* Cs2Rb2Ag2PAs [Pm]: LDA (remark: doubtful: it includes the strain energy of another functional's geometry) mixing enthalpy with respect to Amm2 Cs4Ag2PAs and Amm2 Rb4Ag2PAs 1.617 meV per atom